r²SCAN+rVV10 run on bismuth ferrite (11-20)/hexagonal silicon nitride (10-10) stack finished: d_min (film–substrate) = 1.64 angstrom
r2SCAN run on VNiIr2 (R-3m) finished: Curie–Weiss temperature = 68 K
HSE06 run on Sc5YN6 (C2/m), point defect C_{N}, Wyck. 4i, x/a = 0.26, y/b = 0, z/c = 0.74 finished: E(0/-) - E_VBM = 0.39 eV, E_CBM - E(0/-) = 0.56 eV
r2SCAN run on PtPd2RhGe2 (Pmc21) finished: quadrupole asymmetry parameter for rhodium = 0.87, principal component of the electric field gradient at the platinum site = -5.15 ×10²¹ V/m², quadrupole asymmetry parameter for platinum = 0.91
r²SCAN+rVV10 run on CdAg2SiTe3Se (Cm) finished: 1D u_rms(Ag) at 0 K = 0.056 angstrom, 1D u_rms(Cd) at 0 K = 0.050 angstrom, 1D u_rms(Si) at 0 K = 0.051 angstrom, 1D u_rms(Te) at 0 K = 0.044 angstrom, 1D u_rms(Se) at 0 K = 0.047 angstrom
r2SCAN run on Cu2Hg0.75Co0.25GeS4 (I-42m), substitutionally disordered alloy finished: mixing energy = 3.4 meV/atom, interaction parameter of mixing Ω_mix = 0.146 eV per shared site, spin magnetisation per atom = 0.00 Bohr magnetons per atom
r²SCAN with HSE06 band edges run on NbCa2N3 (C2/c), point defect V_{N}, 8f site at (0.14, 0.44, 0.06) (remark: further charges may be stable) finished: E(3+/2+) - E_VBM = 0.54 eV, E(2+/+) - E_VBM = 1.27 eV, E_CBM - E(2+/+) = 0.78 eV
r²SCAN+U run on NbTiO4 (I-4m2) finished: principal component of the electric field gradient at the titanium site = 7.93 ×10²¹ V/m², quadrupole asymmetry parameter for titanium = 0.00, magnitude of the Ti quadrupole coupling constant = 47.4 MHz, maximum titanium nuclear quadrupole resonance (NQR) frequency = 10.2 MHz, principal component of the electric field gradient at the niobium site = -4.21 ×10²¹ V/m², quadrupole asymmetry parameter for niobium = 0.00
r²SCAN+rVV10 run on Sr4PSe2 (Cmcm) finished: minimum strontium–selenium bond distance d_min = 3.03 angstrom, minimum strontium–phosphorus bond distance d_min = 3.09 angstrom
r²SCAN+rVV10 run on niobium arsenide (001)/SrIn2P2(0001) stack (remark: this method failed a lab check: work of separation) finished: work of interfacial separation = 1.48 J m⁻²
r²SCAN shifted to the HSE06 gap run on ScSeS (P-1) finished: coefficient of direct absorption for 589 nm light = 7.7 per μm
r²SCAN + spin-orbit coupling run on AuMn4Zr5 (P4/mmm) finished: magneto-crystalline anisotropy energy density K_MCA = 0.48 MJ/m³, magnetocrystalline anisotropy (MCA) = 0.14 meV per magnetic atom